Relaxed structures from a DFT study of a Si dangling bond (backed by three Si) near the interface of HfO2 on Si(001)

They can include metastable forms and reference structures, such as a clean host or a free molecule. Learned potentials proposed many of the starting structures, and made any amorphous part.

A reaction's end (H6Hf39O91Si104), relaxed in r2SCAN:
240
Lattice="10.8885 0 0 0 10.8885 0 -0.3885 -0.5417 31.6355" pbc="T T T"
O 1.328 9.338 0.156
O 1.194 4.14 0.27
Si 7.64 8.373 0.377
Si 0.162 10.472 0.399
Si 5.362 10.704 0.423
Si 2.408 3.064 0.535
Si 10.871 5.181 0.647
Si 7.447 3.17 0.727
Si 5.83 4.965 0.717
Si 2.393 8.209 0.679
Si 1.238 1.305 1.671
Si 9.327 9.467 1.687
Si 6.539 1.328 1.835
Si 9.305 4.015 1.917
Si 3.976 4.096 1.921
Si 6.697 6.786 1.888
Si 3.93 9.491 1.87
Si 1.143 6.737 1.963
Si 8.015 -0.03 3.103
Si 10.728 2.592 3.137
Si 2.553 0.005 3.166
Si 5.283 8.114 3.22
Si 10.629 8.141 3.192
Si 5.219 2.648 3.274
Si 2.588 5.432 3.266
Si 8.052 5.46 3.286
Si 9.356 1.292 4.533
Si 1.192 4.004 4.522
Si 1.157 9.512 4.509
Si 6.667 9.505 4.519
Si 3.876 1.305 4.618
Si 6.629 4.053 4.564
Si 3.913 6.795 4.616
Si 9.383 6.793 4.645
Si 5.291 -0.053 5.91
Si 10.7 -0.049 5.914
Si 2.526 2.683 5.944
Si 8.005 2.678 5.896
Si 5.27 5.404 5.943
Si 10.757 5.387 5.919
Si 2.517 8.16 5.91
Si 7.987 8.156 5.936
Si 1.163 1.318 7.28
Si 6.64 1.32 7.278
Si 3.901 4.043 7.303
Si 9.366 4.04 7.258
Si 1.201 6.763 7.295
Si 6.633 6.784 7.28
Si 3.907 9.492 7.263
Si 9.353 9.492 7.305
Si 2.551 -0.032 8.614
Si 5.276 2.676 8.649
Si 10.71 2.688 8.635
Si 8.011 5.415 8.606
Si 5.249 8.123 8.629
Si 7.989 -0.038 8.662
Si 2.555 5.409 8.673
Si 10.71 8.115 8.652
Si 3.887 1.315 10.003
Si 9.361 1.339 10.002
Si 1.178 4.033 10.018
Si 6.655 4.071 9.971
Si 9.35 6.743 10.014
Si 3.931 6.764 10.026
Si 1.214 9.486 9.977
Si 6.594 9.481 10
Si -0.131 -0.022 11.321
Si 8.016 2.736 11.336
Si 7.929 8.077 11.341
Si 5.229 -0.047 11.37
Si 2.542 2.677 11.385
Si 5.296 5.386 11.371
Si 10.719 5.391 11.391
Si 2.563 8.138 11.358
Si 6.58 1.418 12.622
Si 9.335 9.487 12.556
Si 3.926 4.035 12.733
Si 1.237 6.752 12.71
Si 1.196 1.313 12.768
Si 9.363 4.044 12.784
Si 6.61 6.722 12.796
Si 3.888 9.473 12.778
Si 7.99 0.036 13.805
Si 10.658 8.122 13.908
Si 5.269 2.687 14.129
Si 2.636 5.418 14.117
Si 5.213 8.074 14.15
Si 2.551 -0.033 14.164
Si -0.126 2.7 14.15
Si 7.981 5.356 14.183
Si 6.7 9.572 15.147
Si 9.253 1.3 15.302
Si 1.1 9.398 15.337
Si 9.456 6.74 15.382
Si 1.312 4.043 15.508
Si 3.982 1.285 15.565
Si 6.597 4.014 15.599
Si 3.921 6.732 15.68
Si 8.133 8.325 16.432
Si 10.346 10.574 16.549
Si 1.897 7.589 16.604
Si 0.309 5.806 16.672
Si 5.596 -0.039 16.758
Si 7.7 2.292 16.777
Si 2.924 2.948 16.9
Si 5.159 5.194 17.112
O 9.197 9.467 17.198
H 2.911 -0.155 17.329
O 6.659 1.107 17.321
O 7.008 7.628 17.333
O 4.04 4.012 17.565
H 2.327 10.37 17.628
O 10.644 0.387 18.014
H 8.4 2.845 17.964
O 5.084 9.867 17.986
O 0.021 5.492 18.239
O 1.799 8.168 18.16
O 2.352 2.342 18.306
O 5.757 5.739 18.537
H 1.232 7.673 18.764
Hf 6.005 8.004 19.038
Hf 9.248 10.239 19.315
O 7.743 8.984 19.416
Hf 0.994 1.418 19.487
O 3.971 7.867 19.608
Hf 3.663 9.965 19.706
O 1.649 10.358 19.7
O 10.565 2.854 19.774
O 8.588 6.16 19.845
O 8.079 0.899 19.871
O 4.315 1.043 19.927
O 5.969 3.007 20.026
Hf 10.117 4.871 19.967
Hf 3.94 3.162 20.212
O 10.138 8.748 20.311
Hf 6.833 4.962 20.444
O 2.489 4.565 20.49
O 5.488 9.731 20.622
O 8.504 3.788 20.651
O 10.456 0.397 20.799
Hf 6.24 0.892 20.764
O 6.536 7.131 20.757
O 2.09 1.991 21.085
O 4.825 5.055 21.059
Hf 3.364 6.612 21.15
Hf 8.393 7.863 21.184
Hf 9.198 2.018 21.386
O 0.346 5.287 21.542
Hf 0.872 9.593 21.513
O 1.53 7.649 21.567
O 3.002 10.044 21.673
O 7.628 9.904 21.89
O 7.304 1.946 22.176
O 4.065 2.877 22.246
Hf 1.665 3.82 22.291
O 9.146 6.359 22.422
O 4.444 7.648 22.356
O 6.91 4.952 22.497
O -0.227 2.836 22.56
O 5.254 0.477 22.651
Hf 3.211 0.871 22.753
Hf 5.697 9.122 22.754
O 3.043 5.431 22.942
O 10.184 8.746 22.867
Hf 0.167 6.776 23.004
Hf 5.031 4.53 23.23
O 1.086 -0.223 23.273
O 7.421 7.976 23.255
O 9.215 0.788 23.412
O 2.044 2.272 23.686
Hf 8.621 9.768 23.727
Hf 7.842 6.021 24.021
Hf 0.212 1.498 24.095
Hf 6.796 1.497 24.092
O 0.869 5.055 24.062
O 1.649 7.745 24.344
O 6.017 3.261 24.406
O 6.678 10.365 24.443
O 3.307 -0.229 24.51
O 5.735 6.001 24.521
O 9.944 6.669 24.844
O 4.969 8.605 24.76
Hf 2.629 6.002 24.954
O 3.678 4.248 25.102
O 8.556 4.432 25.217
Hf 1.668 9.59 25.28
O 0.261 2.875 25.549
O 5.139 1.354 25.595
O 8.873 9.628 25.715
O 0.727 0.411 25.801
O 8.003 1.521 25.774
Hf 10.524 4.818 25.774
O 7.66 7.055 25.848
Hf 4.796 10.291 25.901
Hf 5.682 7.269 26.099
Hf 4.385 3 26.424
O 3.669 6.843 26.494
O 1.421 5.672 26.55
Hf 9.417 7.783 26.577
O 0.36 8.717 26.739
Hf 7.803 3.297 26.845
O 3.065 9.497 26.794
O 5.945 4.195 26.902
O 6.241 9.211 27.056
Hf 8.019 -0.124 27.318
Hf 0.485 1.836 27.369
O 2.512 2.704 27.353
O 9.78 3.39 27.361
O 9.902 6.002 27.515
O 4.504 0.337 27.944
O 9.828 0.506 27.875
O 7.104 1.711 28.026
Hf 2.344 6.68 28.124
O 6.125 6.742 28.113
O 8.906 8.906 28.223
O 1.443 0.23 28.557
O 7.835 4.335 28.745
O 3.683 5.298 28.683
Hf -0.06 9.729 28.696
O 4.74 2.96 28.772
Hf 3.134 9.942 28.815
Hf 5.867 4.899 28.883
Hf 10.093 4.634 29.023
O 1.652 8.474 29.008
O 0.535 2.986 29.1
O 6.944 -0.435 29.199
Hf 2.511 3.632 29.164
O 1.207 5.379 29.186
O 4.389 8.449 29.244
Hf 6.372 8.487 29.179
Hf 5.646 1.176 29.285
O 7.492 7.351 30.486
O 10.213 10.245 30.521
O 4.43 -0.032 30.648
O 2.784 2.426 30.74
O 5.363 4.865 30.799
H 7.269 2.291 30.882
O 9.773 5.121 30.919
H 2.657 6.989 31.159
O 6.092 9.014 31.576

A reaction's end (H6Hf39O91Si104), relaxed in r2SCAN:
240
Lattice="10.8885 0 0 0 10.8885 0 -0.3885 -0.5417 31.6355" pbc="T T T"
O 1.342 9.351 0.151
O 1.207 4.147 0.262
Si 7.643 8.374 0.376
Si 0.169 10.477 0.4
Si 5.361 10.7 0.425
Si 2.417 3.069 0.536
Si -0.007 5.184 0.65
Si 7.456 3.173 0.727
Si 5.838 4.967 0.72
Si 2.4 8.217 0.683
Si 1.247 1.311 1.675
Si 9.333 9.472 1.686
Si 6.545 1.33 1.832
Si 9.316 4.019 1.92
Si 3.985 4.101 1.924
Si 6.706 6.789 1.892
Si 3.936 9.493 1.88
Si 1.151 6.743 1.966
Si 8.024 -0.023 3.105
Si 10.74 2.6 3.144
Si 2.562 0.014 3.174
Si 5.296 8.12 3.228
Si 10.638 8.149 3.197
Si 5.231 2.653 3.277
Si 2.599 5.441 3.271
Si 8.065 5.466 3.291
Si 9.368 1.299 4.538
Si 1.205 4.013 4.53
Si 1.168 9.52 4.517
Si 6.68 9.513 4.527
Si 3.889 1.312 4.626
Si 6.642 4.059 4.57
Si 3.926 6.802 4.624
Si 9.396 6.8 4.652
Si 5.307 -0.043 5.919
Si 10.714 -0.039 5.924
Si 8.021 2.687 5.905
Si 10.773 5.398 5.929
Si 2.533 8.17 5.92
Si 8.003 8.166 5.945
Si 2.542 2.694 5.954
Si 5.285 5.412 5.952
Si 1.178 1.329 7.29
Si 6.658 1.33 7.29
Si 3.919 4.052 7.316
Si 9.382 4.051 7.269
Si 1.22 6.774 7.307
Si 6.649 6.793 7.29
Si 3.925 9.503 7.276
Si 9.368 9.502 7.317
Si 2.57 -0.017 8.626
Si 10.729 2.702 8.648
Si 8.03 5.428 8.619
Si 5.269 8.134 8.643
Si 8.008 -0.025 8.677
Si 5.296 2.686 8.663
Si 2.576 5.422 8.688
Si 10.731 8.129 8.665
Si 3.905 1.33 10.021
Si 9.383 1.351 10.017
Si 1.197 4.048 10.034
Si 6.675 4.083 9.986
Si 3.956 6.775 10.045
Si 9.373 6.757 10.026
Si 1.237 9.5 9.991
Si 6.613 9.493 10.017
Si -0.102 -0.003 11.338
Si 5.241 -0.04 11.388
Si 2.567 2.7 11.406
Si 8.038 2.75 11.352
Si 5.324 5.399 11.395
Si 10.743 5.411 11.408
Si 7.957 8.093 11.355
Si 2.587 8.152 11.374
Si 6.593 1.431 12.63
Si 9.369 9.501 12.572
Si 1.263 6.771 12.73
Si 1.227 1.332 12.791
Si 3.945 4.06 12.766
Si 9.387 4.061 12.8
Si 6.645 6.737 12.814
Si 3.908 9.477 12.807
Si 8.012 0.051 13.804
Si 10.694 8.143 13.935
Si 5.283 2.691 14.147
Si 2.561 -0.028 14.196
Si -0.091 2.729 14.168
Si 8.023 5.381 14.209
Si 2.662 5.457 14.154
Si 5.229 8.062 14.172
Si 6.729 9.569 15.135
Si 9.266 1.333 15.294
Si 9.542 6.737 15.413
Si 1.118 9.413 15.385
Si 1.339 4.08 15.541
Si 4.003 1.269 15.593
Si 6.608 4.036 15.6
Si 3.894 6.788 15.731
Si 8.165 8.31 16.407
Si 10.336 10.595 16.532
Si 0.457 5.9 16.723
Si 5.651 -0.03 16.753
Si 7.724 2.325 16.768
Si 2.947 2.946 16.893
Si 2.032 7.884 16.903
Si 5.15 5.205 17.1
O 9.184 9.486 17.198
O 6.705 1.122 17.32
O 7.044 7.599 17.31
H 2.957 9.012 17.526
O 4.058 3.999 17.606
O 10.608 0.399 18.019
H 8.423 2.872 17.959
O 5.209 9.88 18.017
O 2.357 2.326 18.298
O 0.003 5.523 18.259
O 1.135 8.117 18.383
O 5.771 5.734 18.536
H 0.435 7.499 18.639
H 1.291 9.416 18.902
Hf 6.012 7.948 18.985
Hf 9.203 10.23 19.294
Hf 0.947 1.448 19.44
O 7.719 8.959 19.409
O 1.623 10.222 19.474
O 3.94 7.85 19.556
Hf 3.737 9.952 19.618
O 10.549 2.861 19.725
O 8.563 6.154 19.848
O 8.072 0.892 19.89
O 4.315 1.046 19.876
O 5.956 2.999 20.047
Hf 10.099 4.875 19.96
Hf 3.914 3.161 20.155
O 10.095 8.762 20.33
Hf 6.815 4.95 20.441
O 2.463 4.554 20.469
O 5.461 9.724 20.637
O 8.496 3.773 20.663
O 10.497 0.388 20.768
Hf 6.218 0.904 20.761
O 6.505 7.124 20.755
O 2.064 1.963 21.036
O 4.798 5.064 21.037
Hf 3.326 6.619 21.12
Hf 8.353 7.854 21.188
Hf 9.185 2.005 21.388
O 0.335 5.278 21.537
Hf 0.814 9.569 21.541
O 2.881 10.118 21.536
O 1.5 7.65 21.586
O 7.617 9.883 21.883
O 7.295 1.93 22.189
O 4.012 2.883 22.209
Hf 1.665 3.811 22.274
O 4.38 7.693 22.323
O 9.127 6.352 22.421
O -0.227 2.822 22.536
O 6.884 4.934 22.494
O 5.219 0.473 22.626
Hf 3.18 0.858 22.716
Hf 5.687 9.11 22.752
O 3.024 5.441 22.922
O 10.184 8.741 22.885
Hf 0.151 6.753 23.008
Hf 4.994 4.528 23.205
O 1.068 -0.244 23.281
O 7.405 7.961 23.253
O 9.226 0.766 23.387
O 2.03 2.253 23.664
Hf 8.602 9.763 23.727
Hf 7.824 6 24.019
Hf 0.202 1.493 24.091
Hf 6.761 1.493 24.102
O 0.859 5.04 24.058
O 1.631 7.734 24.345
O 5.941 3.242 24.398
O 6.66 10.359 24.416
O 3.307 -0.271 24.465
O 5.715 5.99 24.507
O 9.931 6.653 24.844
O 4.969 8.585 24.756
Hf 2.615 6.002 24.95
O 3.647 4.244 25.083
O 8.542 4.414 25.213
Hf 1.652 9.581 25.271
O 0.252 2.868 25.54
O 5.119 1.328 25.6
O 8.845 9.618 25.711
O 0.729 0.411 25.795
O 7.983 1.518 25.758
Hf 10.515 4.811 25.775
O 7.65 7.037 25.842
Hf 4.773 10.267 25.897
Hf 5.675 7.251 26.099
Hf 4.386 3.003 26.395
O 1.411 5.672 26.548
O 3.661 6.836 26.489
Hf 9.405 7.773 26.577
O 0.339 8.717 26.724
O 3.046 9.498 26.786
Hf 7.805 3.287 26.861
O 5.947 4.188 26.89
O 6.224 9.197 27.049
Hf 8.007 -0.137 27.323
O 2.515 2.697 27.341
Hf 0.486 1.83 27.365
O 9.784 3.387 27.36
O 9.892 5.996 27.516
O 4.496 0.317 27.948
O 9.82 0.501 27.863
O 7.099 1.697 28.023
Hf 2.348 6.676 28.127
O 6.122 6.73 28.113
O 8.898 8.902 28.22
O 1.436 0.225 28.551
O 7.831 4.321 28.746
O 3.685 5.287 28.677
Hf -0.07 9.726 28.695
O 4.741 2.95 28.762
Hf 3.123 9.936 28.822
Hf 5.862 4.887 28.884
Hf 10.103 4.63 29.028
O 1.636 8.468 28.996
O 0.539 2.978 29.095
O 6.933 -0.449 29.193
Hf 2.516 3.62 29.157
O 1.21 5.371 29.181
O 4.362 8.422 29.227
Hf 6.351 8.474 29.185
Hf 5.635 1.165 29.284
O 7.488 7.35 30.482
O 10.216 10.245 30.519
O 4.42 -0.05 30.64
O 2.792 2.423 30.736
O 5.367 4.862 30.798
H 7.271 2.296 30.88
O 9.782 5.121 30.918
H 2.664 6.998 31.162
O 6.084 9.006 31.565

A reaction's end (H6Hf39O91Si104), relaxed in r2SCAN:
240
Lattice="10.8885 0 0 0 10.8885 0 -0.3885 -0.5417 31.6355" pbc="T T T"
O 1.33 9.341 0.157
O 1.194 4.14 0.271
Si 7.641 8.376 0.378
Si 0.163 10.473 0.398
Si 5.363 10.705 0.424
Si 2.41 3.067 0.534
Si 10.872 5.183 0.647
Si 7.448 3.173 0.727
Si 5.83 4.968 0.716
Si 2.394 8.211 0.681
Si 1.239 1.307 1.67
Si 9.328 9.47 1.688
Si 6.539 1.331 1.836
Si 9.305 4.018 1.917
Si 3.977 4.099 1.921
Si 6.697 6.788 1.889
Si 3.93 9.493 1.871
Si 1.143 6.739 1.964
Si 8.015 -0.027 3.103
Si 10.728 2.594 3.137
Si 2.552 0.008 3.167
Si 5.283 8.116 3.221
Si 10.629 8.144 3.193
Si 5.219 2.651 3.275
Si 2.588 5.435 3.267
Si 8.052 5.463 3.287
Si 9.356 1.295 4.534
Si 1.191 4.007 4.523
Si 1.157 9.515 4.511
Si 6.666 9.508 4.52
Si 3.875 1.308 4.619
Si 6.629 4.056 4.566
Si 3.912 6.798 4.618
Si 9.383 6.796 4.646
Si 5.291 -0.05 5.911
Si 10.7 -0.046 5.916
Si 2.525 2.686 5.945
Si 8.005 2.68 5.898
Si 5.269 5.407 5.945
Si 10.757 5.39 5.919
Si 2.516 8.162 5.913
Si 7.987 8.159 5.937
Si 1.162 1.321 7.281
Si 6.64 1.323 7.28
Si 3.9 4.046 7.305
Si 9.366 4.043 7.26
Si 1.2 6.765 7.297
Si 6.632 6.787 7.282
Si 3.907 9.496 7.266
Si 9.351 9.495 7.307
Si 2.55 -0.028 8.616
Si 10.709 2.692 8.637
Si 8.01 5.419 8.607
Si 5.249 8.127 8.632
Si 7.987 -0.035 8.664
Si 5.275 2.678 8.651
Si 2.553 5.412 8.675
Si 10.707 8.118 8.655
Si 3.885 1.319 10.007
Si 9.36 1.342 10.003
Si 1.176 4.035 10.022
Si 6.654 4.074 9.971
Si 9.347 6.747 10.018
Si 3.929 6.768 10.027
Si 1.213 9.489 9.977
Si 6.593 9.484 10.005
Si -0.132 -0.021 11.321
Si 8.014 2.739 11.337
Si 7.926 8.081 11.348
Si 5.226 -0.044 11.374
Si 2.541 2.68 11.391
Si 5.295 5.39 11.371
Si 10.717 5.396 11.393
Si 2.562 8.141 11.36
Si 6.578 1.421 12.623
Si 9.338 9.489 12.561
Si 3.927 4.04 12.736
Si 1.237 6.756 12.712
Si 1.195 1.31 12.772
Si 9.36 4.048 12.784
Si 6.601 6.725 12.802
Si 3.883 9.476 12.785
Si 7.988 0.039 13.804
Si 10.662 8.124 13.915
Si -0.127 2.702 14.147
Si 5.269 2.69 14.131
Si 2.637 5.425 14.119
Si 2.545 -0.035 14.176
Si 7.974 5.358 14.182
Si 5.204 8.077 14.16
Si 6.698 9.576 15.147
Si 9.246 1.31 15.3
Si 9.45 6.741 15.377
Si 1.097 9.394 15.36
Si 1.313 4.046 15.5
Si 3.981 1.288 15.567
Si 6.592 4.021 15.602
Si 3.906 6.739 15.697
Si 8.13 8.326 16.43
Si 10.336 10.584 16.545
Si 1.881 7.578 16.644
Si 0.291 5.792 16.667
Si 5.598 -0.034 16.759
Si 7.698 2.3 16.78
Si 2.921 2.952 16.9
Si 5.155 5.198 17.121
O 9.194 9.471 17.196
H 2.927 -0.141 17.329
O 6.661 1.112 17.322
O 7.007 7.627 17.331
O 4.039 4.011 17.575
H 2.348 10.366 17.616
O 10.635 0.392 18.012
H 8.4 2.849 17.966
O 5.091 9.869 17.986
O -0.034 5.418 18.207
O 1.865 8.072 18.236
O 2.343 2.342 18.302
O 5.763 5.739 18.543
H 0.996 8.11 18.658
Hf 6.019 8.003 19.045
Hf 9.242 10.252 19.314
O 7.754 8.982 19.415
Hf 0.995 1.413 19.487
O 4.002 7.872 19.615
Hf 3.669 9.962 19.699
O 1.646 10.341 19.679
O 10.562 2.841 19.787
O 8.591 6.161 19.844
O 8.075 0.907 19.874
O 4.313 1.045 19.919
O 5.969 3.009 20.029
Hf 10.113 4.862 19.966
Hf 3.939 3.164 20.204
O 10.167 8.742 20.264
Hf 6.835 4.966 20.45
O 2.488 4.561 20.486
O 5.495 9.74 20.622
O 8.502 3.785 20.655
O 10.455 0.389 20.799
Hf 6.236 0.903 20.765
O 6.551 7.139 20.773
O 2.088 1.983 21.083
O 4.823 5.06 21.055
Hf 3.351 6.614 21.135
Hf 8.418 7.863 21.183
Hf 9.2 2.016 21.392
O 0.353 5.284 21.538
Hf 0.873 9.587 21.508
O 1.532 7.649 21.581
O 2.994 10.049 21.662
O 7.645 9.892 21.88
O 7.303 1.947 22.182
O 4.059 2.879 22.24
Hf 1.668 3.816 22.29
O 4.436 7.649 22.346
O 9.146 6.342 22.418
O 6.906 4.941 22.502
O 5.254 0.475 22.649
O -0.224 2.835 22.563
Hf 3.215 0.867 22.749
Hf 5.707 9.106 22.741
O 10.166 8.729 22.825
O 3.04 5.435 22.934
Hf 0.167 6.767 23
Hf 5.023 4.533 23.225
O 1.074 -0.242 23.28
O 7.429 7.97 23.259
O 9.219 0.786 23.409
O 2.045 2.263 23.684
Hf 8.623 9.766 23.722
Hf 7.843 6.016 24.02
Hf 0.214 1.493 24.096
Hf 6.794 1.495 24.096
O 0.87 5.05 24.061
O 1.639 7.744 24.345
O 5.987 3.251 24.411
O 6.688 10.362 24.428
O 3.307 -0.234 24.506
O 5.736 5.998 24.518
O 9.944 6.667 24.841
O 4.977 8.602 24.754
Hf 2.628 6.006 24.95
O 3.67 4.252 25.094
O 8.557 4.426 25.217
Hf 1.667 9.588 25.279
O 0.263 2.872 25.547
O 5.146 1.34 25.601
O 8.879 9.624 25.71
O 0.732 0.411 25.804
O 8.005 1.52 25.773
Hf 10.526 4.815 25.772
O 7.662 7.048 25.849
Hf 4.794 10.281 25.899
Hf 5.686 7.266 26.096
Hf 4.396 3.003 26.405
O 1.423 5.674 26.548
O 3.672 6.844 26.489
Hf 9.419 7.78 26.576
O 0.361 8.716 26.74
O 3.066 9.495 26.794
Hf 7.811 3.295 26.852
O 5.952 4.194 26.899
O 6.244 9.208 27.052
Hf 8.022 -0.126 27.317
O 2.522 2.701 27.345
Hf 0.493 1.835 27.368
O 9.787 3.39 27.363
O 9.906 6 27.514
O 4.507 0.33 27.946
O 9.832 0.505 27.872
O 7.11 1.708 28.027
Hf 2.349 6.681 28.121
O 6.129 6.739 28.111
O 8.908 8.905 28.221
O 1.446 0.229 28.558
O 7.839 4.333 28.746
O 3.69 5.298 28.677
Hf -0.058 9.728 28.694
O 4.746 2.959 28.769
Hf 3.136 9.94 28.817
Hf 5.871 4.897 28.882
Hf 10.106 4.634 29.024
O 1.654 8.472 29.008
O 0.546 2.985 29.097
O 6.947 -0.438 29.197
Hf 2.523 3.629 29.156
O 1.215 5.378 29.184
O 4.391 8.445 29.243
Hf 6.374 8.484 29.177
Hf 5.648 1.173 29.283
O 7.493 7.353 30.488
O 10.213 10.244 30.519
O 4.43 -0.033 30.648
O 2.789 2.431 30.739
O 5.364 4.867 30.798
H 7.27 2.293 30.883
O 9.777 5.123 30.917
H 2.658 6.99 31.162
O 6.092 9.015 31.578

A reaction's end (H6Hf39O91Si104), relaxed in r2SCAN:
240
Lattice="10.8885 0 0 0 10.8885 0 -0.3885 -0.5417 31.6355" pbc="T T T"
O 1.318 9.35 0.15
O 1.192 4.151 0.27
Si 7.633 8.374 0.38
Si 0.153 10.484 0.403
Si 5.349 10.701 0.419
Si 2.398 3.068 0.549
Si 7.441 3.176 0.725
Si 5.827 4.971 0.72
Si 10.866 5.188 0.652
Si 2.382 8.22 0.676
Si 1.227 1.313 1.679
Si 9.318 9.477 1.686
Si 6.528 1.333 1.825
Si 9.299 4.023 1.917
Si 3.97 4.108 1.922
Si 6.691 6.792 1.892
Si 3.917 9.498 1.87
Si 1.135 6.749 1.962
Si 8.005 -0.018 3.097
Si 10.719 2.604 3.139
Si 2.546 0.016 3.168
Si 5.275 8.125 3.216
Si 10.621 8.154 3.191
Si 5.214 2.657 3.269
Si 2.582 5.446 3.263
Si 8.048 5.47 3.287
Si 9.345 1.305 4.528
Si 1.184 4.02 4.519
Si 1.149 9.525 4.508
Si 6.657 9.519 4.513
Si 3.869 1.319 4.615
Si 6.622 4.063 4.56
Si 3.906 6.808 4.611
Si 9.377 6.808 4.644
Si 5.285 -0.038 5.905
Si 10.691 -0.032 5.908
Si 2.519 2.699 5.938
Si 7.999 2.692 5.892
Si 5.264 5.419 5.936
Si 10.753 5.404 5.916
Si 2.513 8.173 5.904
Si 7.979 8.174 5.928
Si 1.154 1.337 7.272
Si 6.633 1.336 7.272
Si 3.894 4.061 7.295
Si 9.36 4.057 7.251
Si 1.199 6.782 7.289
Si 6.626 6.801 7.271
Si 3.902 9.505 7.256
Si 9.34 9.513 7.297
Si 2.542 -0.019 8.598
Si 5.269 2.694 8.637
Si 10.704 2.709 8.629
Si 8.006 5.436 8.593
Si 5.248 8.141 8.624
Si 10.703 8.14 8.635
Si 7.982 -0.015 8.66
Si 2.552 5.428 8.668
Si 3.878 1.328 9.979
Si 9.352 1.367 9.999
Si 1.171 4.056 10.011
Si 6.649 4.092 9.954
Si 3.929 6.785 10.021
Si 9.35 6.769 9.993
Si 1.196 9.513 9.965
Si 6.591 9.5 9.998
Si 10.747 0.01 11.321
Si 8.009 2.772 11.329
Si 7.945 8.103 11.329
Si 2.543 8.159 11.335
Si 5.216 -0.024 11.354
Si 2.534 2.682 11.36
Si 5.299 5.403 11.361
Si 10.713 5.426 11.375
Si 6.575 1.439 12.6
Si 9.344 9.51 12.566
Si 3.926 4.025 12.696
Si 1.233 6.775 12.702
Si 3.851 9.503 12.748
Si 1.181 1.351 12.771
Si 9.355 4.095 12.774
Si 6.634 6.741 12.77
Si 7.981 0.066 13.79
Si 10.687 8.163 13.929
Si 5.264 2.698 14.111
Si -0.135 2.767 14.143
Si 2.631 5.397 14.064
Si 5.202 8.091 14.06
Si 2.518 -0.012 14.165
Si 8.004 5.407 14.204
Si 6.622 9.614 15.08
Si 9.231 1.373 15.269
Si 9.476 6.82 15.42
Si 1.086 9.454 15.404
Si 3.947 1.306 15.543
Si 1.295 4.104 15.53
Si 3.95 6.712 15.544
Si 6.594 4.031 15.577
Si 8.062 8.411 16.369
Si 10.271 -0.237 16.535
Si 2.055 7.648 16.548
Si 5.535 -0.015 16.73
Si 0.374 5.927 16.716
Si 7.662 2.3 16.768
Si 2.91 2.96 16.879
Si 5.139 5.206 17.056
O 8.971 9.681 17.098
O 6.61 1.12 17.298
O 6.962 7.678 17.279
O 4.022 4.033 17.531
H 2.451 8.043 17.914
O 10.606 0.416 18.013
H 8.355 2.839 17.966
O 5.013 9.885 17.957
O 2.382 2.304 18.285
O 0.03 5.608 18.28
O 0.025 8.595 18.319
O 5.735 5.758 18.485
H -0.04 7.724 18.739
H 0.834 9.033 18.693
Hf 5.966 7.977 18.986
Hf 9.306 10.096 19.309
Hf 1.013 1.374 19.445
O 7.757 8.899 19.41
O 1.679 10.21 19.528
O 3.906 7.878 19.581
O 10.62 2.838 19.74
Hf 3.706 9.987 19.723
O 8.14 0.794 19.87
O 4.359 1.04 19.931
O 8.593 6.122 19.896
O 5.989 2.989 20.017
Hf 10.144 4.846 19.969
Hf 3.95 3.145 20.218
Hf 6.832 4.915 20.418
O 2.482 4.546 20.491
O 8.53 3.739 20.62
O 5.517 9.698 20.617
O 6.456 7.064 20.684
O 10.012 8.758 20.651
O 10.552 0.363 20.778
Hf 6.29 0.846 20.756
O 4.823 5.029 21.046
O 2.111 1.957 21.059
Hf 3.367 6.618 21.156
Hf 8.262 7.801 21.217
Hf 9.233 1.974 21.343
O 0.33 5.292 21.558
O 1.539 7.658 21.602
Hf 0.875 9.604 21.596
O 2.976 10.085 21.645
O 7.585 9.898 21.95
O 7.35 1.909 22.15
O 4.072 2.871 22.249
Hf 1.665 3.824 22.282
O 4.441 7.674 22.34
O -0.219 2.817 22.535
O 6.936 4.981 22.465
O 9.167 6.43 22.481
O 5.265 0.474 22.644
Hf 3.208 0.893 22.765
Hf 5.678 9.155 22.809
O 3.061 5.423 22.945
Hf 0.193 6.793 23.049
Hf 5.056 4.522 23.219
O 10.363 8.823 23.156
O 1.162 -0.142 23.264
O 7.391 7.959 23.263
O 9.242 0.755 23.415
O 2.05 2.306 23.689
Hf 8.644 9.747 23.756
Hf 7.853 6 24.045
Hf 0.219 1.517 24.103
Hf 6.819 1.487 24.075
O 0.883 5.052 24.073
O 6.104 3.268 24.341
O 1.72 7.717 24.38
O 3.329 -0.243 24.507
O 5.743 5.991 24.522
O 6.654 10.364 24.487
O 4.962 8.592 24.78
O 9.965 6.651 24.885
Hf 2.657 5.966 24.973
O 3.718 4.212 25.109
O 8.572 4.421 25.227
Hf 1.666 9.576 25.281
O 5.134 1.382 25.579
O 0.277 2.877 25.563
O 8.835 9.615 25.744
O 0.726 0.408 25.798
O 8.011 1.51 25.772
Hf 10.539 4.816 25.799
O 7.666 7.044 25.855
Hf 4.81 10.302 25.902
Hf 5.685 7.261 26.111
Hf 4.364 2.976 26.473
O 3.688 6.815 26.516
O 1.44 5.652 26.571
Hf 9.421 7.775 26.596
O 0.353 8.723 26.734
Hf 7.804 3.279 26.841
O 3.063 9.494 26.789
O 5.944 4.167 26.905
O 6.229 9.194 27.074
Hf 8.016 -0.139 27.335
Hf 0.478 1.825 27.379
O 2.498 2.693 27.381
O 9.779 3.38 27.368
O 9.909 5.996 27.535
O 4.503 0.341 27.935
O 9.826 0.497 27.883
O 7.099 1.696 28.027
Hf 2.359 6.668 28.145
O 6.131 6.726 28.122
O 8.914 8.898 28.243
O 1.442 0.224 28.56
O 7.838 4.32 28.749
O 3.684 5.276 28.701
Hf -0.063 9.724 28.712
O 4.739 2.947 28.791
Hf 3.128 9.934 28.806
Hf 5.872 4.883 28.887
Hf 10.083 4.623 29.037
O 1.644 8.469 29.007
O 0.522 2.975 29.116
O 6.935 -0.45 29.21
Hf 2.493 3.626 29.191
O 1.207 5.371 29.203
O 4.365 8.422 29.236
Hf 6.351 8.473 29.191
Hf 5.646 1.164 29.294
O 7.487 7.349 30.491
O 10.204 10.266 30.526
O 4.417 -0.05 30.634
O 2.777 2.414 30.755
O 5.372 4.873 30.802
H 7.261 2.303 30.878
O 9.764 5.128 30.925
H 2.648 6.999 31.158
O 6.074 9.004 31.573
